- CuAu-ordered GaInP2 (P-4m2, tetragonal), +1.6% biaxial strain in the (001) plane: PBEsol energy relative to the unstrained cell 3.682 meV/atom, mean in-plane stress, positive in tension 1.658 GPa
- Ge1 Si3 (R3m, rhombohedral), +3% biaxial strain in the (0001) plane, other dimensions held: Tersoff (force field) energy relative to the unstrained cell 25.00 meV/atom, mean in-plane stress, positive in tension 6.065 GPa
- α-quartz SiO2, +3.6% biaxial strain in the (0001) plane: r2SCAN+D4 energy relative to the unstrained cell 7.184 meV/atom, mean in-plane stress, positive in tension 2.756 GPa
- scandium indium aluminum oxide ScIn2AlO6 (R3, rhombohedral), +1% uniaxial strain along [1-100]: PBEsol energy relative to the unstrained cell 0.762 meV/atom, uniaxial stress, positive in tension 2.342 GPa
- calcium cadmium fluoride CaCdF4 (R-3m, rhombohedral), +2.25% biaxial strain in the (10-10) plane: PET-OMat-S (machine-learned potential) energy relative to the unstrained cell 4.793 meV/atom, mean in-plane stress, positive in tension 2.432 GPa
- GeSi11 (P-4m2), +3.6% biaxial strain in the (001) plane: LDA energy relative to the unstrained cell 26.03 meV/atom, mean in-plane stress, positive in tension 5.562 GPa
- Hg6ZnSeTe6 (R3m), +2% uniaxial strain along [0001], other dimensions held: Stillinger-Weber (force field) energy relative to the unstrained cell 2.857 meV/atom, uniaxial stress, positive in tension 1.422 GPa
- CoNi3Si8 (C2/m), +2% uniaxial strain along [010]: GFN1-xTB (tight binding) energy relative to the unstrained cell 1.128 meV/atom, uniaxial stress, positive in tension 1.227 GPa
- Sn2GeTe3 (P-3m1), +2.4% uniaxial strain along [1-100], other dimensions held: PET-OMAD-S (machine-learned potential) energy relative to the unstrained cell 3.928 meV/atom, uniaxial stress, positive in tension 1.729 GPa
- wurtzite MgSe, +3% biaxial strain in the (11-20) plane: MACE-MPA-0 (machine-learned potential) energy relative to the unstrained cell 11.44 meV/atom, mean in-plane stress, positive in tension 2.278 GPa
- Al1 C4 Si1 Ti6 (P-6m2, hexagonal), -2.25% biaxial strain in the (0001) plane, other dimensions held: MACE-MPA-0 (machine-learned potential) energy relative to the unstrained cell 20.18 meV/atom, mean in-plane stress, positive in tension -12.30 GPa
- tantalum niobium nitride TaNb3N4 (P-6m2, hexagonal), +1.5% biaxial strain in the (10-10) plane, other dimensions held: MACE-MPA-0 (machine-learned potential) energy relative to the unstrained cell 12.09 meV/atom, mean in-plane stress, positive in tension 11.57 GPa
- palladium tantalum niobium sulfide PdTaNbS6, isolated sheet, +2% biaxial strain in its plane: MACE-MPA-0 (machine-learned potential) energy relative to the unstrained cell 10.80 meV/atom, mean in-plane stress, positive in tension 2.507 N/m
- magnesium cadmium zinc oxide MgCd2Zn3O6 (Cm, monoclinic), +2.4% biaxial strain in the (100) plane: MACE-MPA-0+D3(BJ) (machine-learned potential) energy relative to the unstrained cell 5.742 meV/atom, mean in-plane stress, positive in tension 2.892 GPa
- SrMg2CO (P3m1), -1.6% biaxial strain in the (10-10) plane: PBEsol energy relative to the unstrained cell 3.678 meV/atom, mean in-plane stress, positive in tension -2.398 GPa
- IrSb3 (Im-3), +1.6% uniaxial strain along [111], other dimensions held: PBEsol energy relative to the unstrained cell 3.589 meV/atom, uniaxial stress, positive in tension 2.873 GPa